## C28F14O6 (#14)
MS-PBEl results
remark: doubtful: it includes the strain energy of another functional's geometry
formation energy: -0.62 eV per atom

## NaFeHfTe4 (Cm)
SevenNet-0 (machine-learned potential) results
formation energy: -0.59 eV per atom

## GePb10C3 (R3m)
DFT (LDA) results
remark: doubtful: it includes the strain energy of another functional's geometry
formation energy: 0.93 eV per atom

## CdSbP (#160)
DFT (LDA) results
remark: doubtful: it includes the strain energy of another functional's geometry
formation energy: 0.16 eV per atom

## intermetallic FeNi4 (#87)
BEEF-vdW results
remark: doubtful: it includes the strain energy of another functional's geometry
formation energy: -0.02 eV per atom

## intermetallic Sr6ZnAl (#65)
DFT (LDA) results
formation energy: -0.07 eV per atom

## Mg2BeZn2Te5 (magnesium beryllium zinc telluride) (#119)
PET-MAD-S 1.6 (machine-learned potential) results
formation energy: -0.74 eV per atom

## UAsSb (#129)
PET-OMat-S (machine-learned potential) results
formation energy: -0.51 eV per atom

## intermetallic TiCu2Ga5 (#139)
PET-OMat-S (machine-learned potential) results
formation energy: -0.18 eV per atom

## SrS3 (P-421m)
vdW-DF3-opt2 results
formation energy: -1.25 eV per atom

## NbSnSi6C4Ge4 (#38)
DFT (LDA) results
remark: doubtful: it includes the strain energy of another functional's geometry
formation energy: 0.31 eV per atom

## CuCr2S4 (copper chromium sulfide) (#10)
DFT-PBEsol results
formation energy: -0.56 eV per atom

## ordered Ge0.5Sn0.5Se0.75Te0.25 (#99)
DFT-PBEsol results
formation energy: -0.28 eV per atom

## BaGa2Te4 (barium gallium telluride) (#66)
DFT-PBEsol results
formation energy: -0.76 eV per atom

## YAgSi (yttrium silver silicide) (#189)
DFT (LDA) results
remark: doubtful: it includes the strain energy of another functional's geometry
formation energy: -0.68 eV per atom

## intermetallic Ti3Ru2Ga3 (#189)
DFT-r2SCAN results
formation energy: -0.53 eV per atom